First-principles data

TaPd7 [I4/mmm, no. 139], (110)-plane biaxial strain: +1.5% by r²SCAN -> lattice parameter along the a axis 3.964 Å, c-axis lattice parameter 15.73 Å, density 12.45 g/cc, mean NN distance 2.747 Å, distance from palladium to the closest atom in its first coordination shell 2.741 Å, maximum distance from Pd to its first-shell neighbors 2.868 Å
Sc4Se3Te3 [R-3m], +1.5% biaxial strain in the (0001) plane by rev-vdW-DF2 -> harmonic mean of the directional hole effective masses 0.292 m0, energy relative to the unstrained structure 3.436 meV/atom, average of the two in-plane principal stresses (tension taken as positive) 1.412 GPa
cubic antiperovskite Ca3GeO [Pm-3m, no. 221], pressure: 4 GPa by r²SCAN-L -> median photon energy hν for optical transitions 2.181 eV
niobium(IV) sulfide [P-6m2, no. 187], pressure: 2 GPa by r²SCAN+D3(BJ) -> DOS near EF (about ±0.2 eV) 0.847 states/eV per atom, average electron speed at the Fermi level 2.518 10⁵ m/s
NaLi2LaBi2 [P-3m1, no. 164] by r²SCAN -> elastic constant C13 18.25 GPa, elastic constant C33 65.31 GPa, elastic constant C44 31.71 GPa, VRH Poisson's ratio 0.182, polycrystalline longitudinal sound velocity 3.495 km/s, transverse elastic wave velocity in the polycrystal 2.180 km/s
MnFePdNi [P2/m, no. 10] by SevenNet-0 (machine-learned potential) (remark: not the ground state; without LO-TO splitting) -> highest phonon wavenumber at q = 0 (without LO–TO splitting) 252 1/cm
Li6PO5F [F-43m, no. 216] by r²SCAN0 -> calculated electronic band gap 8.42 eV
LuScC3N6 [Cm] by TASK -> calculated electronic band gap 3.08 eV
Ga4SbAs3 [Cm], +3% uniaxial strain along [001], other dimensions held by N12 -> energy relative to the unstrained structure 7.113 meV/atom, uniaxial stress (+ tensile, − compressive) 3.334 GPa
Sr2CuO2I [R-3m, no. 166], (0001)-plane biaxial strain: -1.6% by HSE -> V/N 23.6 A^3/atom
C3H3BrN2O3 [P21/m, no. 11], pressure: 4 GPa by CAM-B3LYP -> calculated lowest direct bandgap 6.895 eV
TaPt2Se3Te3 [Cm, no. 8] by r²SCAN+D3(BJ)-ATM+SOC -> DOS near EF (about ±0.2 eV) 0.482 states/eV per atom